Computed values

silicon, N(i) center, charge 0, spin 1/2, about Cs symmetry, nucleus: Si with 1 N at 1.73 Å and 3 Si at 2.29 to 2.65 Å, with the most spin
functional: DD-PBE0 on HSE06 geometries
remark: the isotropic part lacks core polarization
isotropic hyperfine constant a(²⁹Si): -140 MHz
axial spin-dipolar term b of the ²⁹Si A-tensor (A∥ = a_iso + 2b): -43.9 MHz

ruthenium, V(Ru)-mediated Ga(Ru) diffusion, path: the lowest for long-range travel
functional: PBEsol
remark: a rival form or path lies close; this method missed its lab check
migration energy E_m at ΔV/V_0 = -1.5% (hydrostatic): 2.293 eV
migration energy E_m at ΔV/V_0 = +1.5% (hydrostatic): 2.166 eV
migration barrier E_m (ε_biaxial = -2%, (001) plane): 2.345 eV
migration barrier E_m (ε_biaxial = +2%, (001) plane): 2.075 eV
diffusion barrier for the most favourable orientation under uniaxial [100] loading, strain -1%: 2.174 eV
diffusion barrier for the most favourable orientation under uniaxial [100] loading, strain +1%: 2.162 eV

free-standing (011) slab of polar orthorhombic (Pca21) HfO2 with 8 cation layers, polar axis c, with 1 × (OH⁻ added on the positive face and H⁺ added on the negative face) per 37 Å² cell
functional: HSE06 on r2SCAN+rVV10 geometries
remark: not checked against measurements; sensitive to the arrangement of H; the k-mesh can miss a band edge
IE (positive polar face): 7.73 eV
ionisation energy at the polarisation's negative face: 6.23 eV
EA (positive polar face): 2.80 eV
E_ea (negatively polarised face): 1.31 eV
computed energy band gap (counting any surface states): 4.92 eV

ordered Hf0.5Zr0.5O2 (#2), As(i) center, an ordered alloy
functional: r2SCAN
QTAIM charge of the As atom with the defect in the +5 charge state: 2.76 e
QTAIM charge of the As atom with the defect in the +3 charge state: 1.85 e
QTAIM charge of the As atom with the defect in the +1 charge state: 0.73 e
QTAIM charge of the As atom with the defect in the -1 charge state: -0.25 e
QTAIM charge of the As atom with the defect in the -3 charge state: -1.15 e

an adlayer of NH on Al/Rh-terminated RhAl(110), 1.01 nm² cell
functional: rev-vdW-DF2
work function for an areal density of 7.9 adsorbates per nm²: 3.35 eV
mean atoms-in-molecules (Bader) net charge per adsorbate at 7.9 per square nanometre: -1.32 e

metal–insulator–metal stack of a-SiO2 between Mo(110) electrodes, with 1.8 more O atoms per nm², interface 1
functional: r2SCAN
remark: one small model of the interface; the same calculation in HSE06 failed its lab check
n-type Schottky barrier height (metal Fermi level to oxide CBM): 2.70 eV

amorphous Si3N4 with 4.3×10¹⁴ cm⁻² NH2 and 4.3×10¹⁴ cm⁻² NH, reaction Ru(C6H6)(chd) → Ru(C6H6)* + chd (Ru(C6H6)(chd) = (benzene)(1,3-cyclohexadiene)ruthenium) at a full inhibitor layer of acetylacetone (enol) (bound by Hacac + NH2* → C5H7O2* + NH3; 3.4 per nm²), less one molecule per cell,, 1.16 nm² cell
functional: rev-vdW-DF2//r2SCAN+rVV10
remark: not checked against measurements; from a constrained structure, not a true saddle; its edge-sharing tetrahedra may be unusually reactive; one patch of a glass that a learned potential made; the slab has a lower form; the true top may be higher
transition-state energy relative to the separated reactants: 3.03 eV
E_a from the adsorbed state: 3.58 eV
transition-state destabilization by the inhibitor (positive if raised), inhibited minus uninhibited surface at their respective best sites: 1.22 eV

the gas-phase reaction AlH2(OMe) → AlH + MeOH
functional: transition-state theory on PBE0-D3(BJ)
remark: not checked against measurements
log10 of the high-pressure-limit unimolecular rate constant k∞ in s⁻¹ at 200 °C: -17.6
log10 of the high-pressure-limit unimolecular rate constant k∞ in s⁻¹ at 300 °C: -12.1
log10 of the high-pressure-limit unimolecular rate constant k∞ in s⁻¹ at 400 °C: -8.2

atomic F adsorbed on Mo/N-terminated β-Mo2N(001)
functional: optB88-vdW//rev-vdW-DF2
remark: the same calculation in rev-vdW-DF2 missed its lab check
ΔE_ads (negative for stable adsorption): -5.33 eV
ΔE_form (ref. HF(g) and H2(g)): -1.54 eV

monoclinic zirconia (#14), Ru(Zr) center, net spin 0 μB at charge -2 and 1 μB at charge -3
functional: HSE06
remark: a lower electronic state was found; one charge is never the lowest (negative U); the host also self-traps holes; such energies were too low in their lab check
classical (Franck-Condon) emission energy for radiative hole capture at charge -3: 2.60 eV

zinc telluride, Ni(Zn) center
functional: HSE06
remark: this method missed its lab check on levels
zero-phonon line for electron capture in charge state 0: 1.33 eV
lattice relaxation energy for electron capture by the 0 charge state: 0.17 eV
average phonon energy for electron capture in charge state 0: 19 meV
lower bound on the Huang–Rhys factor S for electron capture in charge state 0: 9.1
classical electron capture barrier for charge state 0: 1.99 eV
peak emission energy E_em for electron capture at charge 0 (if radiative): 1.16 eV

reaction Mo(N(CH3)2)4* → Mo(N(CH3)2)3* + N(CH3)2* on Mo(110)
functional: harmonic transition-state theory on r2SCAN+rVV10//rev-vdW-DF2
remark: the same calculation in rev-vdW-DF2 missed its lab check on barriers
log10 k_fwd (s⁻¹) at 200 °C: 12.4
log10 k_fwd (s⁻¹) at 300 °C: 12.5
log10 k_fwd (s⁻¹) at 400 °C: 12.5
log10 of the reverse rate coefficient in s⁻¹ per surface site at 300 °C, for unit coverages of the reacting species: -2.5
log₁₀ of the surface reaction probability per collision from the gas phase at 300 °C: 0.0

In_3 cluster on 1L-WSe2, lowest form found, unreacted with the surface
functional: rev-vdW-DF2
remark: the same calculation in r2SCAN+rVV10 missed its lab check
energy gain per atom on clustering of isolated adatoms (positive if clustering is favourable): 0.43 eV
E_(N−1) + E_1 − E_N (adsorbed clusters and isolated adatom): 0.82 eV
mean adsorption energy per atom relative to free atoms (positive = exothermic): 1.37 eV

W/MgO(100) (single adatom, bare surface), unreacted with the surface
functional: PBEsol
remark: the same calculation in r2SCAN+rVV10 missed its lab check
adatom binding energy E_b, free-atom reference (positive = bound): 1.65 eV

antiparallel BL SnS2 in the AbC AcB → AbC BaC sliding transition, under a vertical pressure of 1 GPa, sites lettered from the bottom, anions in capitals
functional: optB86b-vdW
remark: not checked against measurements; sensitive to the choice of valence shells
energy barrier to lateral sliding of the layers: 28.92 meV per unit cell
lateral sliding barrier divided by the in-plane cell area: 2.480 meV Å⁻²
theoretical shear strength for interlayer slip: 591 MPa

(10-10) surface of GaN with one OH bonded to each outermost gallium atom and one H to each outermost nitrogen atom, etch step *Ga + *OH + HF(g) + HF(g) → *Ga-F + HF(g) + H2O(g) (HF turning OH into H2O, with a second HF as the proton's relay), 0.99 nm² cell
functional: rev-vdW-DF2//r2SCAN+rVV10
remark: not checked against measurements
reaction energy from separated reactants to separated products: -0.22 eV
reaction energy from separated reactants to adsorbed products: -1.28 eV
ΔE_des for removal of both gas-phase products: 1.06 eV

polar Pca2₁ ZrO2 containing Sr on 3.12% of cation sites together with compensating O-site vacancies on 1.56% of O sites, (001) film at +2% biaxial strain, one quasi-random Zr31SrO63 cell, uniform polarization reversal with the polar and spacer layers swapping roles
functional: LDA
remark: the same calculation in r2SCAN+rVV10 missed its lab check; real films switch at far lower fields
E_c,int from the path's maximum slope, forward direction: 28.6 MV/cm
backward intrinsic coercive field (maximum-slope estimate from the switching path): 16.9 MV/cm

clean (2×2)-reconstructed AlN(000-1) with aluminum adatoms, reaction In(CH3)3(g) → In(CH3)2* + CH3* (dissociative adsorption; In(CH3)2 goes to the N rest atom and CH3 to the Al adatom) at an adatom and the nearest rest atom (bare Al and bare N), 1.00 nm² cell
functional: HSE06-D3(BJ)//r2SCAN+rVV10
remark: not checked against measurements; other bonds change too
reaction energy ΔE, separated reactants → product: -5.15 eV

(Mg, Mo) co-doped layered hexagonal AlN with 25% Mg and 8.33% Mo on the cation sites, layers held flat, stress-free, one quasi-random Al32Mg12Mo4N48 cell
functional: r2SCAN+rVV10
average QTAIM atomic charge of Al: 2.52 e
average QTAIM atomic charge of Mo: 2.23 e
average QTAIM atomic charge of Mg: 1.71 e
average QTAIM atomic charge of N: -2.29 e

tricarbonyl(2,3-dimethylbutadiene)ruthenium adsorbed on bare monoclinic WO3(001), coverage 0.92 per nm², intact
functional: r2SCAN+rVV10
remark: not checked against measurements
binding energy to the surface (negative if bound): -1.09 eV

amorphous InGaZnO4 quenched at 270 K/ps, In atom (neighbours O at 2.12, 2.18, 2.22, 2.36 and 2.41 Å; H at 2.16 Å; nearest metal Ga at 2.93 Å; 2.11 Å from the defect) at an O vacancy holding one H (charge 0; as H on metal; the missing O was bonded to 1 In, 1 Ga and 2 Zn; nearest metals Zn at 1.7 Å, In at 2.1 Å, Ga at 2.3 Å, Zn at 2.4 Å and In at 3.4 Å)
functional: LAK on r2SCAN geometries
remark: not checked against measurements; a learned potential made the glass; it may ionize in a larger cell; the isotropic part lacks core polarization; this form is never the stable one in HSE06
isotropic ¹¹⁵In HFCC: 1742 MHz
¹¹⁵In A-tensor principal value (smallest by absolute value): 1685 MHz
principal value of A(¹¹⁵In) with the second-largest magnitude: 1687 MHz
largest-magnitude eigenvalue of the In-115 hyperfine matrix: 1855 MHz

bixbyite yttrium oxide, V(O)-V(O), charge +1, spin 1/2, about C2 symmetry, nucleus: Y with 5 O at 2.18 to 2.30 Å, 3.62 Å from the atom with the most spin, mean of 2 alike
functional: r2SCAN on HSE06 geometries
remark: hardly checked against measurements for such a metal; the orbital term is left out, and may be large; the isotropic part lacks core polarization
A_iso(⁸⁹Y): -28.0 MHz
anisotropic ⁸⁹Y hyperfine parameter b (A∥ = a + 2b): -5.33 MHz

SiO2(101) (α-cristobalite, 4.9 single silanols/nm²), band of the bend of OH bonded to Si (mixed with the motion of the slab's own bonds; the higher in wavenumber of 2 such; one mode per cell) at the reacting site before the step O-H* + SiH3(NiPr2) → O-SiH3* + HNiPr2, 1.6 nm² cell
functional: PBEsol
remark: not checked against measurements
infrared band strength per cell for out-of-plane polarisation: 13 km/mol

the reaction Ru(acac)(CO)2* → Ru(CO)2* + acac* on Ru/Si-terminated CsCl-type RuSi(110), acac: acetylacetonate
functional: harmonic transition-state theory on optB88-vdW//rev-vdW-DF2
remark: the same calculation in rev-vdW-DF2 missed its lab check on barriers; the saddle is mainly another motion than the bond's breaking
log10 k_fwd (s⁻¹) at 200 °C: -1.7
log10 k_fwd (s⁻¹) at 300 °C: 0.9
log10 k_fwd (s⁻¹) at 400 °C: 2.7
log10 of the reverse rate coefficient in s⁻¹ per surface site at 300 °C, for unit coverages of the reacting species: 3.8

gas-phase dissociative electron attachment e⁻ + AsHEt → AsH + C2H5⁻
functional: ωB97M-V//ωB97X-D3(BJ)
remark: not checked against measurements
thermochemical onset at 0 K: 2.64 eV

pseudomorphic V on Mo(110), 1 monolayer
functional: r2SCAN+rVV10
electron work function: 4.49 eV
d_min between first-ML atoms and substrate Mo: 2.53 Å
Bader partial charge per atom in the first layer: 0.25 e
magnitude of the Hirshfeld spin moment per top-layer atom: 0.77 μ_B
first moment of the top layer's d-projected DOS relative to E_F: 0.61 eV

the gas-phase oxygen transfer Ir(acac)(CO) + N2O → IrO(acac)(CO) + N2, acac: acetylacetonate
functional: r2SCAN-D4//ωB97X-D3(BJ)
remark: the same calculation in ωB97M-V missed its lab check on transition metals' reaction enthalpies; strong spin-orbit coupling is left out
heat of reaction ΔH at 298 K: -218.0 kJ/mol

titanium (#194), C trapped at a vacancy, vacancies in equilibrium, under 1 bar each of CH4 and H2, if no compound forms
functional: r2SCAN+rVV10 on rescaled r2SCAN geometries
remark: not checked against measurements; a site further from the vacancy may bind it more
log10 of the equilibrium concentration of dissolved C in atoms per host atom at 100 °C: -12.0
log10 of the equilibrium concentration of dissolved C in atoms per host atom at 400 °C: -4.0

one F atom replacing one O atom in amorphous In-Ga-Zn oxide (In:Ga:Zn atomic ratio 2:1:3), at an O site originally bonded to Ga at 1.84 Å, Zn at 2.00 Å, Ga at 2.15 Å, In at 2.18 Å
functional: r2SCAN
remark: a learned potential made the glass; not checked against measurements; one site in one model; in a larger cell the conduction band may take its electrons
charge-state transition level (+/-) under the CBM: -0.69 eV

Mo_Ni substitutional defect at the (110) twin boundary of MnP-type NiSi, 2.94 solute atoms per nm²
functional: PBEsol + Landauer transport
remark: the same calculation in r2SCAN missed its lab check on pure metals' clean boundaries; may not be converged
impurity-induced excess boundary resistance (resistance × area): 0.75 fΩ m²
resistance-area product: 1.90 fΩ m²
average probability of electron reflection: 53.9 %
Landauer conductance per unit cross-sectional area: 0.2839 ×10¹⁵ S/m²

clean (0001) facet of α-Al2O3, reaction Al* + CH3OH(g) → Al(OCH3)* + H* (on O) at a top Al atom (originally bonded to 3 O), 1.37 nm² cell
functional: r2SCAN+rVV10
remark: not checked against measurements
ligand uptake energy (negative = exothermic): -1.79 eV

Al(C2H5)F2 adsorbed on Al/Co-terminated CoAl(110)
functional: detailed balance with unit sticking on r2SCAN+rVV10//rev-vdW-DF2
remark: the same calculation in rev-vdW-DF2 missed its lab check on binding energies; the slab's lower magnetic state isn't used
base-10 logarithm of the desorption rate constant in s⁻¹ at 200 °C: -2.1
base-10 logarithm of the desorption rate constant in s⁻¹ at 300 °C: 1.4
base-10 logarithm of the desorption rate constant in s⁻¹ at 400 °C: 3.8